Calculated properties

K5Ba3Bi4Hf4O24 (space group P-43m) was studied in r2SCAN, where its ρ equals 7.30 g/cm³, its E_hull (compound itself excluded from the hull) equals 16 meV/atom, its energy of cohesion equals 5.18 eV atom⁻¹ and its D(EF) equals 0.37 per eV per atom.
Within r2SCAN, NaY4C3 (space group P6_3/mmc) is found to have a formation energy of -0.29 eV atom⁻¹.
MgHfO3 (space group R-3) was studied in r2SCAN, where its ρ equals 7.30 g/cm³, its E_hull (compound itself excluded from the hull) equals 60 meV/atom and its energy of cohesion equals 6.76 eV atom⁻¹.
Pt3Si (space group P4/nmm) was studied in PBEsol, where its ρ equals 16.75 g/cm³, its E_hull (compound itself excluded from the hull) equals 7 meV/atom and its D(EF) equals 0.38 per eV per atom. In experiments on Pt3Si (phase not stated), the density is 17.549 g/cm³ (X-ray).
Within r2SCAN, Zn23Be2S24 (space group P1) is found to have an electronic dielectric permittivity εel (r2SCAN meta-GGA) of 5.67.
Sr2BeSb2 (space group Pnma) was studied in r2SCAN+rVV10, where its formation energy equals -0.91 eV atom⁻¹.
Within r2SCAN, La4O (space group P3m1) is found to have a ρ of 6.32 g/cm³, an energy of cohesion of 4.91 eV atom⁻¹ and a D(EF) of 0.57 per eV per atom.
Ca4GeSi (space group P4/mmm) was studied in r2SCAN, where its formation energy equals -0.64 eV atom⁻¹.
Within r2SCAN+rVV10, CsAlTe2 (space group I4/mcm) is found to have a Wulff-shape surface energy Σγ_hkl A_hkl/ΣA_hkl of 0.29 J/m^2, a surface area fraction of the dominant form on the equilibrium crystal shape of 34 %, a flatness of the Wulff polyhedron of 1, an elongation of the Wulff polyhedron of 1.5, a sphericity of the Wulff shape of 0.93 and a formation energy of a 5 nm nanoparticle of -0.895 eV atom⁻¹.
MnFe3SiTe2Cl2 (space group P3m1) was studied in r2SCAN (remark: the magnetic order is undecided), where its Js equals 0.10 T and its energy by which FM order is favored over the best competing order equals 0.0 meV per magnetic atom.
Within B3LYP, SrCaZr2O6 (space group R-3) is found to have a calculated direct gap Eg^dir of 6.76 eV, a ρ of 4.61 g/cm³ and an E_hull (compound itself excluded from the hull) of 25 meV/atom.
periclase (MgO) was studied in r2SCAN+rVV10 (remark: or more), where its smallest vertical gap to the next band up among states near the conduction band edge equals 5.00 eV and its splitting between the lowest and next conduction bands at the conduction band minimum equals 5.00 eV.
The (130) facet of NiP (space group Cmcm) was studied in the study of adsorption in HSE06 (starting from r2SCAN's structures), where its energy of hydrogen adsorption with the Heyd–Scuseria–Ernzerhof (HSE06) functional equals -0.61 eV, its energy of sulfur adsorption with the Heyd–Scuseria–Ernzerhof (HSE06) functional equals -0.28 eV and its HSE06 adsorption energy difference ΔE_H* − ΔE_S* equals -0.32 eV.
MgAl6GeP8 (space group Pm) was studied in r2SCAN, where its formation energy equals -0.64 eV atom⁻¹.
The (102) facet of AcNiC2 (space group Pmc2_1) (without spin polarization) was studied in r2SCAN, where its surface energy γ equals 1.06 J/m^2.
Within r2SCAN, Zn4TiMo3O12 (space group Cm) is found to have a formation energy of -2.10 eV atom⁻¹.
NaNbTe2 (space group P6_3/mmc) was studied in r2SCAN+rVV10, where its volume per atom equals 25.1 Å3/atom.
La2Y3TaWO12 (space group C2) was studied in G0W0@r2SCAN (with r2SCAN's spin-orbit coupling added), where its calculated lowest direct energy gap at the G0W0 level including spin–orbit interaction equals 2.97 eV and its smallest vertical gap minus band gap by single-shot GW including spin-orbit effects equals 0.00 eV.
MnFe4Co6Si (space group C2/m) was studied in r2SCAN, where its formation energy equals -0.29 eV atom⁻¹.
Within r2SCAN, Cd2B2O5 (space group P-1) is found to have a formation energy of -2.06 eV atom⁻¹.
Mg3Os2O8 (space group C2/m) was studied in r2SCAN, where its net magnetization equals 0.00 μB per atom.
Within r2SCAN+rVV10, Cs2Ga2Te5 (space group C2/c) is found to have a net magnetization of 0.00 μB per atom.
Within r2SCAN, HfNi4Cu (space group P63mc) is found to have a volume per atom of 12.2 Å3/atom.
Pt4Cu4Al (space group I4/mmm) was studied in r2SCAN, where its net magnetization equals 0.00 μB per atom.
Within RPBE, the (10-1) facet of La12CoNi9Ir2Al12 (space group Pm) (remark: on the La3CoNi2 side of (10−1), next to Co and La) is found to have a DFT-RPBE energy of side-by-side CH4 dissociation products of 0.02 eV.
H_i in BaSc2Te4 (space group Pnma) was studied in r2SCAN+rVV10, against HSE06's band edges, where its donor energy level below the bottom of the conduction band equals 0.50 eV, its acceptor level above the VBM equals 0.53 eV, its energy separation between the deepest defect level and the nearest band edge equals 0.50 eV and its ΔE_form(H_i, q = +1) at the VBM equals 1.37 eV.
Within r2SCAN, the (100) facet of EuB2O4 (space group Pccn) is found to have a surface energy γ of 0.64 J/m^2.
Within r2SCAN+rVV10, Au2TeBr6 (space group R-3) is found to have a formation energy of -0.17 eV atom⁻¹.
Si15As16P2S15 (space group P1) was studied in rev-vdW-DF2, where its volume per atom equals 22.8 Å3/atom.
Within DD-r2SCANH with spin-orbit coupling, Ta3AsO10 (space group P1) is found to have a calculated electronic band gap of 4.85 eV.
Ca5Bi2O2 (space group Imma) was studied in r2SCAN, where its G equals 31 GPa and its Young modulus equals 77 GPa.
Within r2SCAN, YI (space group P-6m2) is found to have a volume per atom of 29.4 Å3/atom.